First-principles data

HSE06, on the structure from r2SCAN gives SiB3 (space group P2/m) an optical dielectric constant ε<sub>∞</sub> calculated with HSE06 of 9.68.

HSE06, on the structure from r2SCAN gives CuBeInS<sub>3</sub> (space group Cc) an optical dielectric constant ε<sub>∞</sub> calculated with HSE06 of 6.13.

HSE06, on the structure from r2SCAN+rVV10 predicts that CsSrTeCl (space group P4/nmm) has an optical dielectric constant ε<sub>∞</sub> calculated with HSE06 of 3.71.

HSE06, on the structure from r2SCAN0 predicts that Li<sub>2</sub>SiF<sub>6</sub> (space group P312) has an optical dielectric constant ε<sub>∞</sub> calculated with HSE06 of 1.90.

HSE06, on the structure from HSE06 predicts that RbAg<sub>2</sub>PO<sub>4</sub> (space group I-42m) has an optical dielectric constant ε<sub>∞</sub> calculated with HSE06 of 3.10.

HSE06, on the structure from r2SCAN predicts that Li<sub>2</sub>ThN<sub>2</sub> (space group P-3m1) has an optical dielectric constant ε<sub>∞</sub> calculated with HSE06 of 5.90.

HSE06, on the structure from HSE06 gives T2-MgAl<sub>2</sub>C<sub>2</sub> an optical dielectric constant ε<sub>∞</sub> calculated with HSE06 of 7.12.

HSE06, on the structure from r2SCAN predicts that half-Heusler TiCoSb (space group F-43m) has an optical dielectric constant ε<sub>∞</sub> calculated with HSE06 of 17.02.

HSE06, on the structure from HSEsol gives Ag3Mg8Al3S14 (space group P21) an optical dielectric constant ε<sub>∞</sub> calculated with HSE06 of 4.20.

HSE06, on the structure from r2SCAN+D4 gives YOBr (space group P4/nmm) an optical dielectric constant ε<sub>∞</sub> calculated with HSE06 of 3.78.

HSE06, on the structure from r2SCAN+rVV10 predicts that zinc-blende AlP (space group F-43m) has an optical dielectric constant ε<sub>∞</sub> calculated with HSE06 of 7.21. In experiments on it, the electronic permittivity is 7.5 (300 K).

HSE06, on the structure from r2SCAN+rVV10 gives Zn2BeMoN4 (space group I-4) an optical dielectric constant ε<sub>∞</sub> calculated with HSE06 of 6.58.

HSE06, on the structure from r2SCANh gives ZnGa2GeN4 (space group I-4) an optical dielectric constant ε<sub>∞</sub> calculated with HSE06 of 5.19.

HSE06, on the structure from r2SCAN+rVV10 predicts that defect chalcopyrite HgGa<sub>2</sub>S<sub>4</sub> has an optical dielectric constant ε<sub>∞</sub> calculated with HSE06 of 5.80.

HSE06, on the structure from r2SCAN gives Mg<sub>3</sub>BN<sub>3</sub> (space group P6<sub>3</sub>/mmc) an optical dielectric constant ε<sub>∞</sub> calculated with HSE06 of 3.71.

HSE06, on the structure from HSEsol predicts that AgCuSc2S4 (space group P3m1) has an optical dielectric constant ε<sub>∞</sub> calculated with HSE06 of 7.09.

HSE06, on the structure from r2SCAN+rVV10 gives Cu<sub>3</sub>NbS<sub>4</sub> (space group Fmm2) an optical dielectric constant ε<sub>∞</sub> calculated with HSE06 of 6.74.

HSE06, on the structure from r2SCAN+rVV10 gives Tl<sub>3</sub>VS<sub>4</sub> (space group I-43m) an optical dielectric constant ε<sub>∞</sub> calculated with HSE06 of 7.13.